Computed values

mBEEF gives Br2Cl4HOs in C2/m, No. 12 (remark: doubtful: it includes the strain energy of another functional's geometry) an energy of mixing from OsHBr6 and OsHCl6 in the C2/m structure of 2.945 meV/atom.